{"compound": "CuScW₂O₈", "space_group": "P1̄", "method": "r2SCAN meta-GGA", "vibrational contribution to the free energy at 50 K [meV per atom]": 69, "vibrational contribution to the free energy at 100 K [meV per atom]": 66, "vibrational contribution to the free energy at 200 K [meV per atom]": 55, "vibrational contribution to the free energy at 298 K [meV per atom]": 37, "vibrational contribution to the free energy at 600 K [meV per atom]": -56, "vibrational contribution to the free energy at 1000 K [meV per atom]": -233}
{"compound": "HgC3NH4Cl2", "space_group": "P-1", "method": "r²SCAN+rVV10", "vibrational contribution to the free energy at 50 K [meV per atom]": 170, "vibrational contribution to the free energy at 100 K [meV per atom]": 167, "vibrational contribution to the free energy at 200 K [meV per atom]": 155, "vibrational contribution to the free energy at 298 K [meV per atom]": 138, "vibrational contribution to the free energy at 600 K [meV per atom]": 60, "vibrational contribution to the free energy at 1000 K [meV per atom]": -85}
{"compound": "Li₃AuS₂", "space_group": "Ibam", "method": "r2SCAN meta-GGA", "vibrational contribution to the free energy at 50 K [meV per atom]": 43, "vibrational contribution to the free energy at 100 K [meV per atom]": 40, "vibrational contribution to the free energy at 200 K [meV per atom]": 26, "vibrational contribution to the free energy at 298 K [meV per atom]": 2, "vibrational contribution to the free energy at 600 K [meV per atom]": -113, "vibrational contribution to the free energy at 1000 K [meV per atom]": -323}
{"compound": "Sr3Al2Si2", "space_group": "Immm", "method": "r2SCAN meta-GGA", "vibrational contribution to the free energy at 50 K [meV per atom]": 32, "vibrational contribution to the free energy at 100 K [meV per atom]": 29, "vibrational contribution to the free energy at 200 K [meV per atom]": 10, "vibrational contribution to the free energy at 298 K [meV per atom]": -20, "vibrational contribution to the free energy at 600 K [meV per atom]": -153, "vibrational contribution to the free energy at 1000 K [meV per atom]": -389}
{"compound": "K₂ThSeS₂", "space_group": "C2/m", "method": "r²SCAN+rVV10", "vibrational contribution to the free energy at 50 K [meV per atom]": 26, "vibrational contribution to the free energy at 100 K [meV per atom]": 21, "vibrational contribution to the free energy at 200 K [meV per atom]": -1, "vibrational contribution to the free energy at 298 K [meV per atom]": -34, "vibrational contribution to the free energy at 600 K [meV per atom]": -181, "vibrational contribution to the free energy at 1000 K [meV per atom]": -434}
{"compound": "CuCoGaF₆", "space_group": "P3̄1c", "method": "r²SCAN+U", "vibrational contribution to the free energy at 50 K [meV per atom]": 48, "vibrational contribution to the free energy at 100 K [meV per atom]": 45, "vibrational contribution to the free energy at 200 K [meV per atom]": 32, "vibrational contribution to the free energy at 298 K [meV per atom]": 9, "vibrational contribution to the free energy at 600 K [meV per atom]": -100, "vibrational contribution to the free energy at 1000 K [meV per atom]": -302}
{"compound": "BaZnCr₂O₈", "space_group": "R3̄", "method": "r2SCAN meta-GGA", "vibrational contribution to the free energy at 50 K [meV per atom]": 72, "vibrational contribution to the free energy at 100 K [meV per atom]": 70, "vibrational contribution to the free energy at 200 K [meV per atom]": 58, "vibrational contribution to the free energy at 298 K [meV per atom]": 39, "vibrational contribution to the free energy at 600 K [meV per atom]": -54, "vibrational contribution to the free energy at 1000 K [meV per atom]": -231}
{"compound": "SmRuSi", "space_group": "P4/nmm", "method": "r2SCAN meta-GGA", "vibrational contribution to the free energy at 50 K [meV per atom]": 35, "vibrational contribution to the free energy at 100 K [meV per atom]": 31, "vibrational contribution to the free energy at 200 K [meV per atom]": 13, "vibrational contribution to the free energy at 298 K [meV per atom]": -15, "vibrational contribution to the free energy at 600 K [meV per atom]": -145, "vibrational contribution to the free energy at 1000 K [meV per atom]": -375}
{"compound": "Zr2TiPd4Sb4", "space_group": "I-42m", "method": "r2SCAN meta-GGA", "vibrational contribution to the free energy at 50 K [meV per atom]": 28, "vibrational contribution to the free energy at 100 K [meV per atom]": 24, "vibrational contribution to the free energy at 200 K [meV per atom]": 4, "vibrational contribution to the free energy at 298 K [meV per atom]": -27, "vibrational contribution to the free energy at 600 K [meV per atom]": -167, "vibrational contribution to the free energy at 1000 K [meV per atom]": -411}
{"compound": "C15 NbCr₂", "space_group": "Fd3̄m", "method": "r2SCAN meta-GGA", "vibrational contribution to the free energy at 50 K [meV per atom]": 40, "vibrational contribution to the free energy at 100 K [meV per atom]": 38, "vibrational contribution to the free energy at 200 K [meV per atom]": 25, "vibrational contribution to the free energy at 298 K [meV per atom]": 1, "vibrational contribution to the free energy at 600 K [meV per atom]": -111, "vibrational contribution to the free energy at 1000 K [meV per atom]": -319}
{"compound": "Ca₂SnI₆", "space_group": "P3̄1m", "method": "r²SCAN+rVV10", "vibrational contribution to the free energy at 50 K [meV per atom]": 15, "vibrational contribution to the free energy at 100 K [meV per atom]": 5, "vibrational contribution to the free energy at 200 K [meV per atom]": -29, "vibrational contribution to the free energy at 298 K [meV per atom]": -74, "vibrational contribution to the free energy at 600 K [meV per atom]": -260, "vibrational contribution to the free energy at 1000 K [meV per atom]": -565}
{"compound": "ThCN", "space_group": "C2/m", "method": "r2SCAN meta-GGA", "vibrational contribution to the free energy at 50 K [meV per atom]": 67, "vibrational contribution to the free energy at 100 K [meV per atom]": 65, "vibrational contribution to the free energy at 200 K [meV per atom]": 53, "vibrational contribution to the free energy at 298 K [meV per atom]": 33, "vibrational contribution to the free energy at 600 K [meV per atom]": -67, "vibrational contribution to the free energy at 1000 K [meV per atom]": -254}
{"compound": "Sr₂Bi₂Te₅", "space_group": "P3̄m1", "method": "r²SCAN+rVV10", "vibrational contribution to the free energy at 50 K [meV per atom]": 15, "vibrational contribution to the free energy at 100 K [meV per atom]": 6, "vibrational contribution to the free energy at 200 K [meV per atom]": -26, "vibrational contribution to the free energy at 298 K [meV per atom]": -70, "vibrational contribution to the free energy at 600 K [meV per atom]": -251, "vibrational contribution to the free energy at 1000 K [meV per atom]": -551}
{"compound": "Cu(HSeO3)2·2H2O", "space_group": "P21/c", "method": "r²SCAN+rVV10", "vibrational contribution to the free energy at 50 K [meV per atom]": 153, "vibrational contribution to the free energy at 100 K [meV per atom]": 152, "vibrational contribution to the free energy at 200 K [meV per atom]": 144, "vibrational contribution to the free energy at 298 K [meV per atom]": 130, "vibrational contribution to the free energy at 600 K [meV per atom]": 60, "vibrational contribution to the free energy at 1000 K [meV per atom]": -78}
{"compound": "alpha-Ni₂SiO₄", "method": "r²SCAN+U", "vibrational contribution to the free energy at 50 K [meV per atom]": 81, "vibrational contribution to the free energy at 100 K [meV per atom]": 80, "vibrational contribution to the free energy at 200 K [meV per atom]": 74, "vibrational contribution to the free energy at 298 K [meV per atom]": 61, "vibrational contribution to the free energy at 600 K [meV per atom]": -11, "vibrational contribution to the free energy at 1000 K [meV per atom]": -160}
{"compound": "Ba₃MnSb₂O₉", "space_group": "P3̄m1", "method": "r²SCAN+U", "vibrational contribution to the free energy at 50 K [meV per atom]": 54, "vibrational contribution to the free energy at 100 K [meV per atom]": 51, "vibrational contribution to the free energy at 200 K [meV per atom]": 39, "vibrational contribution to the free energy at 298 K [meV per atom]": 19, "vibrational contribution to the free energy at 600 K [meV per atom]": -83, "vibrational contribution to the free energy at 1000 K [meV per atom]": -276}